Calculated properties

crystal	system	functional	remark	result
splitting of Si(CH3)2F–OSiH3 (a cluster mimicking low-k organosilica) at the Si–O bond by H3PO4 under aqueous conditions	associative pathway, 3 additional explicit waters, etchant concentration 1 mol/L	PBE0-D3(BJ)/SMD//B3LYP-D4	this method missed its lab check; in ωB97M-V/SMD it lies below a neighboring minimum, so is no barrier from that side	Gibbs energy of the first transition state relative to the separated reactants (Si-O forms, 25 °C) 76.3 kJ/mol
reduced-density amorphous InGaZnO4 (ρ = 5.24 g cm⁻³)	O atom (neighbours Zn at 1.92 Å (which has 4 O), In at 2.07 Å (5 O), In at 2.13 Å (4 O); 2.62 Å from the defect) at an O vacancy holding two H (charge +1; as one H on metal and a hydroxyl; the missing O was bonded to 1 In, 1 Ga and 1 Zn; nearest metals Ga at 1.7 Å, Zn at 2.0 Å, Zn at 2.9 Å, In at 3.0 Å and In at 3.6 Å)	HSE06 on r²SCAN geometries	not checked against measurements; a learned potential made the glass	isotropic ¹⁷O hyperfine coupling -112 MHz; principal ¹⁷O hyperfine value (smallest in size) -99.0 MHz; principal ¹⁷O hyperfine value (middle in size) -100 MHz; principal ¹⁷O hyperfine value (largest in size) -137 MHz
Mg in place of one Co atom 0.2 Å below the Al/Co-terminated CoAl(110) surface	Mg relaxes off the site	rev-vdW-DF2	-	height of Mg above the clean surface's top atoms 1.04 Å; displacement of Mg from the lattice site 1.24 Å; distance from Mg to the nearest Al 2.77 Å; distance from Mg to the nearest Co 3.02 Å; Bader charge of Mg 1.21 e; largest displacement of a host atom 0.14 Å
GaN in the NaCl (B1) structure with 12.5% titanium on the metal sites and compensating metal vacancies on 4.17% of them	zero external stress, random alloy modelled by one Ga40Ti6N48 SQS	HSE06 on r²SCAN+rVV10 geometries	not checked against measurements	highest filled level relative to the wurtzite phase's (aligned at the anions) -0.44 eV; lowest empty level relative to the wurtzite phase's (aligned at the anions) -0.68 eV